Simulation summary

At the LAK on r²SCAN geometries level, a Ga atom (bonded to 4 O; 2.68 Å from the defect) at interstitial H (charge -1; as a hydroxyl; nearest metals Ga at 2.4 Å, Ga at 2.5 Å, Ga at 2.7 Å, In at 2.8 Å and Ga at 2.9 Å) in amorphous InGaZnO4 (a-InGaZnO4) (remark: such values missed their lab check; a learned potential made the glass; it may ionize in a larger cell; metals trap two of the electrons, and in HSE06 such forms are almost never as stable as charge +1) shows a ⁷¹Ga NMR quadrupolar coupling parameter C_Q of 20.8 MHz.
At the HSE06 on r²SCAN geometries level, a Ga atom (bonded to 4 O; 2.37 Å from the defect) at interstitial H (charge -1; as a hydroxyl; nearest metals Ga at 2.4 Å, Zn at 2.5 Å, In at 2.6 Å, Zn at 2.7 Å and Ga at 3.1 Å) in amorphous In-Ga-Zn oxide (In:Ga:Zn = 2:1:1) (remark: such values missed their lab check; a learned potential made the glass; metals trap two of the electrons, and in HSE06 such forms are almost never as stable as charge +1; includes a lasting rearrangement of the glass) shows a ⁷¹Ga NMR quadrupolar coupling parameter C_Q of -15.9 MHz.
According to HSE06 on r²SCAN geometries, a Ga atom (bonded to 4 O; 3.67 Å from the defect) at an O vacancy holding one H (charge -1; as H on metal; the missing O was bonded to 4 Ga; nearest metals Ga at 1.2 Å, Ga at 1.5 Å, Ga at 3.2 Å, Ga at 3.4 Å and Ga at 3.4 Å) in amorphous Ga2O3 (a-Ga2O3) (remark: such values missed their lab check; a learned potential made the glass; metals trap two of the electrons, and in HSE06 such forms are almost never as stable as charge +1) has a ⁷¹Ga NMR quadrupolar coupling parameter C_Q of 15.7 MHz.
According to HSE06 on r²SCAN geometries, a Ga atom (bonded to 4 O at 1.83 to 1.87 Å) in amorphous In-Ga-Zn oxide (In:Ga:Zn = 1:3:2) (defect-free, quenched sample 1) (remark: such values missed their lab check; a learned potential made the glass) has a ⁷¹Ga NMR quadrupolar coupling parameter C_Q of 27.1 MHz.
At the r2SCAN meta-GGA level, a Ga atom (bonded to 5 O; to 4 O without the defect; 3.88 Å from the defect) at an O vacancy (charge +2; the missing O was bonded to 3 In and 1 Ga; nearest metals Ga at 1.9 Å, In at 2.3 Å, In at 2.5 Å, In at 2.5 Å and In at 3.4 Å) in indium gallium oxide (amorphous, 3 In per 1 Ga) (remark: such values missed their lab check; a learned potential made the glass; includes a lasting rearrangement of the glass) shows a ⁷¹Ga NMR quadrupolar coupling parameter C_Q of -25.4 MHz and an asymmetry parameter of the nuclear quadrupole interaction of 0.39.
At the r2SCAN meta-GGA level, a Ga atom (bonded to 4 O; 3.84 Å from the defect) at interstitial H (charge -1; as H on metal; nearest metals In at 1.8 Å, In at 2.2 Å, Ga at 2.6 Å, In at 2.8 Å and In at 3.4 Å) in amorphous In-Ga-Zn-O (In:Ga:Zn = 3:1:1) (remark: such values missed their lab check; a learned potential made the glass; usually not the lowest form at this charge; includes a lasting rearrangement of the glass) shows a ⁷¹Ga NMR quadrupolar coupling parameter C_Q of 19.4 MHz and an asymmetry parameter of the nuclear quadrupole interaction of 0.56.
At the r2SCAN meta-GGA level, a Ga atom (bonded to 4 O; 2.28 Å from the defect) at an O vacancy (charge +2; the missing O was bonded to 3 Ga; nearest metals Ga at 2.0 Å, Ga at 2.2 Å, Ga at 2.3 Å, Ga at 3.2 Å and Ga at 3.9 Å) in amorphous In-Ga oxide (In:Ga = 1:5) (remark: such values missed their lab check; a learned potential made the glass) shows a ⁷¹Ga NMR quadrupolar coupling parameter C_Q of -32.0 MHz and an asymmetry parameter of the nuclear quadrupole interaction of 0.46.
According to r2SCAN meta-GGA, a Ga atom (bonded to 4 O; 2.57 Å from the defect) at interstitial H (charge +1; as a hydroxyl; nearest metals Ga at 2.3 Å, Ga at 2.5 Å, Ga at 2.6 Å, In at 2.7 Å and In at 3.5 Å) in amorphous In-Ga-Zn-O (In:Ga:Zn = 2:2:1) (remark: such values missed their lab check; a learned potential made the glass; includes a lasting rearrangement of the glass) has a ⁷¹Ga NMR quadrupolar coupling parameter C_Q of 18.0 MHz and an asymmetry parameter of the nuclear quadrupole interaction of 0.34.
At the LAK on r²SCAN geometries level, a Ga atom (bonded to 4 O at 1.81 to 1.85 Å) in amorphous Ga-Zn oxide (Ga:Zn = 1:1) (defect-free, quenched sample 1) (remark: such values missed their lab check; a learned potential made the glass) shows a ⁷¹Ga NMR quadrupolar coupling parameter C_Q of -3.4 MHz.
According to LAK on r²SCAN geometries, a Ga atom (bonded to 4 O at 1.83 to 1.89 Å) (the highest in coupling of 3 such) in amorphous In-Ga-Zn-O (In:Ga:Zn = 1:4:1) (defect-free, quenched sample 2) (remark: such values missed their lab check; a learned potential made the glass) has a ⁷¹Ga NMR quadrupolar coupling parameter C_Q of 25.5 MHz.
According to LAK on r²SCAN geometries, a Ga atom (bonded to 4 O; 3.76 Å from the defect) at interstitial H (charge -1; as H on metal; nearest metals Ga at 1.7 Å, Ga at 2.0 Å, Ga at 2.5 Å, Zn at 2.9 Å and Ga at 3.1 Å) in gallium zinc oxide (amorphous, 5 Ga per 1 Zn) (remark: such values missed their lab check; a learned potential made the glass; usually not the lowest form at this charge) has a ⁷¹Ga NMR quadrupolar coupling parameter C_Q of -14.6 MHz.
At the r2SCAN meta-GGA level, a Ga atom (bonded to 4 O; 2.65 Å from the defect) at an O vacancy (charge 0; the missing O was bonded to 1 In and 3 Ga; nearest metals In at 1.5 Å, Ga at 1.6 Å, Ga at 2.7 Å, Ga at 2.7 Å and Ga at 3.1 Å) in indium gallium oxide (amorphous, 1 In per 1 Ga) (remark: such values missed their lab check; a learned potential made the glass; includes a lasting rearrangement of the glass) shows a ⁷¹Ga NMR quadrupolar coupling parameter C_Q of -22.1 MHz and an asymmetry parameter of the nuclear quadrupole interaction of 0.81.
At the LAK on r²SCAN geometries level, a Ga atom (bonded to 4 O; 2.12 Å from the defect) at an O vacancy (charge +2; the missing O was bonded to 1 Ga and 2 Zn; nearest metals Zn at 2.0 Å, Ga at 2.1 Å, Zn at 2.3 Å, In at 3.5 Å and Ga at 3.6 Å) in amorphous In-Ga-Zn-O (In:Ga:Zn = 4:2:3) (remark: such values missed their lab check; a learned potential made the glass) shows a ⁷¹Ga NMR quadrupolar coupling parameter C_Q of -17.9 MHz.
At the LAK on r²SCAN geometries level, a Ga atom (bonded to 4 O; 3.09 Å from the defect) at an O vacancy (charge 0; the missing O was bonded to 2 Ga and 1 Zn; nearest metals Ga at 1.3 Å, Ga at 1.7 Å, Zn at 2.3 Å, Ga at 3.1 Å and Zn at 3.1 Å) in amorphous In-Ga-Zn-O (In:Ga:Zn = 1:3:6) (remark: such values missed their lab check; a learned potential made the glass) shows a ⁷¹Ga NMR quadrupolar coupling parameter C_Q of -14.6 MHz.
According to LAK on r²SCAN geometries, a Ga atom (bonded to 4 O at 1.82 to 1.86 Å) in amorphous In-Ga-Zn-O (In:Ga:Zn = 10:1:1) (defect-free, quenched sample 2) (remark: such values missed their lab check; a learned potential made the glass) has a ⁷¹Ga NMR quadrupolar coupling parameter C_Q of 11.1 MHz.
At the LAK on r²SCAN geometries level, a Ga atom (bonded to 4 O; 3.79 Å from the defect) at interstitial H (charge -1; as a hydroxyl; nearest metals Ga at 2.4 Å, In at 2.7 Å, In at 2.8 Å, In at 2.8 Å and In at 3.2 Å) in indium gallium oxide (amorphous, 2 In per 1 Ga) (remark: such values missed their lab check; a learned potential made the glass; it may ionize in a larger cell; metals trap two of the electrons, and in HSE06 such forms are almost never as stable as charge +1) shows a ⁷¹Ga NMR quadrupolar coupling parameter C_Q of 18.1 MHz.
At the LAK on r²SCAN geometries level, a Ga atom (bonded to 4 O at 1.83 to 1.86 Å) in amorphous In-Ga-Zn-O (In:Ga:Zn = 2:1:2) (defect-free, quenched sample 2) (remark: such values missed their lab check; a learned potential made the glass; the sign means little, as η is near 1) shows a ⁷¹Ga NMR quadrupolar coupling parameter C_Q of 10.2 MHz.